Zr3HfCN3 (P4/mmm); PBEsol; density of states within about 0.2 eV of the Fermi level 0.282 states/eV per atom
Al1 Co5 (P-62m); PBEsol; density of states within about 0.2 eV of the Fermi level 1.277 states/eV per atom; spin polarisation near the Fermi level -63.32 %; shear modulus (Hill average) 82.77 GPa; Young's modulus (Hill average) 219.8 GPa; elastic constant C11 333.1 GPa; elastic constant C12 189.6 GPa
MgVCo4Ga2 (P4/mmm), on the lattice of MgVRh4Ga2; r2SCAN (remark: doubtful); density of states within about 0.2 eV of the Fermi level 0.849 states/eV per atom; spin polarisation near the Fermi level -37.41 %; largest spin moment on one atom 1.262 μB
Ni1 Pd1 Pt1 Si2 (Pmc2$_1$), +2.4% equibiaxial strain in (100); r2SCAN+SOC; density of states within about 0.2 eV of the Fermi level 0.196 states/eV per atom
CaPdSn2 (Cmcm), on the lattice of BaPdSn2; rev-vdW-DF2; density of states within about 0.2 eV of the Fermi level 0.518 states/eV per atom
Ca1 Ga1 Ge1 La1 (Amm2), at the lattice parameters of CaLaGaSi; PBEsol; density of states within about 0.2 eV of the Fermi level 0.494 states/eV per atom; mean Fermi velocity 3.095 10⁵ m/s; shear modulus (Hill average) 35.35 GPa; Young's modulus (Hill average) 88.79 GPa; Poisson's ratio (Hill average) 0.256; longitudinal speed of sound in a polycrystal 4.498 km/s
fcc Ni; WC; density of states within about 0.2 eV of the Fermi level 1.647 states/eV per atom; mean Fermi velocity 2.835 10⁵ m/s; spin polarisation near the Fermi level -79.25 %; largest spin moment on one atom 0.659 μB; vs measured: ordered moment 0.6 μB (fcc, for Ni, 0 K, neutron diffraction)
TaTiCo3Cu (R3m); r2SCAN+rVV10 (remark: doubtful: the cells may be in different spin or electronic states, so their differences needn't come from the stated change); density of states within about 0.2 eV of the Fermi level 1.119 states/eV per atom
Cl1 Co1 Fe1 P1 (Pmm2); LDA; density of states within about 0.2 eV of the Fermi level 0.643 states/eV per atom; mean Fermi velocity 2.323 10⁵ m/s
Re3 S3 Se1 Te2 (Cm); rev-vdW-DF2; density of states within about 0.2 eV of the Fermi level 0.273 states/eV per atom; spin polarisation near the Fermi level 12.78 %; largest spin moment on one atom 0.450 μB
Li3 Mg1 (Fm-3m), at the lattice parameters of Li$_3$Tl; TM; density of states within about 0.2 eV of the Fermi level 0.505 states/eV per atom; mean Fermi velocity 7.505 10⁵ m/s
Fe2 Mg1 Mn1 N1 (P4/mmm), +1% equibiaxial strain in (001); LDA+SOC; density of states within about 0.2 eV of the Fermi level 0.947 states/eV per atom; largest spin moment on one atom 1.327 μB; largest orbital moment on one atom, in size 0.036 μB
RuO2 (C2/m), +1% biaxial strain in the (001) plane, other dimensions held; WC; density of states within about 0.2 eV of the Fermi level 0.559 states/eV per atom
Ir2 Mg4 Sr1 Y1 (Amm2); r2SCAN; density of states within about 0.2 eV of the Fermi level 0.524 states/eV per atom
Ge1 Ir1 (Pnma), under 9 GPa pressure; LDA; density of states within about 0.2 eV of the Fermi level 0.515 states/eV per atom
Ba1 Ga5 Ru2 (Immm), +1% equibiaxial strain in (001); r2SCAN; density of states within about 0.2 eV of the Fermi level 0.449 states/eV per atom